HSE06@PBE predicts that Ga$_{6}$Al$_{2}$P$_{7}$As (P3m1) ((0001) in-plane biaxial strain of +2.25%, no out-of-plane cell relaxation) has a calculated lowest direct bandgap of 1.789 eV.
DFT-PBEsol predicts that LiBO2 (P21/c) (at 6 GPa) has a distance from B to its farthest first-shell neighbor of 1.407 Å and a volumetric strain of -13.80 %.
DFT-PBEsol predicts that MoPdGe (P4/nmm) has an average volume per atom of 15.6 A^3/atom.
GW (G0W0 from LDA) gives hafnium(IV) silicate (Cmmm) a calculated lowest direct bandgap of 3.974 eV.
PBE+D3(BJ) predicts that Sn2CSe6 (C222) (at 6 GPa) has a calculated electronic band gap of 0.00 eV.
MACE-MPA-0+D3(BJ) (machine-learned potential) gives Cd3Se2Te (P3m1) (+3% biaxial strain in the (0001) plane) a strain energy E$_{s}$ of 12.09 meV per atom and a mean biaxial stress (tension positive) of 2.046 GPa.
DFT-r2SCAN gives lithium iridate (C2/m) a net magnetization of 0.17 μ_B/atom.
DFT-PBE predicts that GaNbO4 (P21/c) has a calculated electronic band gap of 1.93 eV.
DFT-PBEsol gives HfSnSi2O8 (Pm) a formation energy per atom of -2.62 eV atom⁻¹.
DFT-PBEsol gives MgZnO$_{2}$ (I$\bar{4}$2d) (-1% biaxial strain parallel to (100)) an ε(0) of 7.3.
DFT-PBEsol predicts that Ba$_{2}$ZrTiO$_{6}$ (Fm$\bar{3}$m) has an average volume per atom of 13.6 A^3/atom.
HSE06@PBE gives a free-standing 2D crystal of germanium(II) sulfide (strained +0.5% along both in-plane axes) a calculated electronic band gap of 1.99 eV.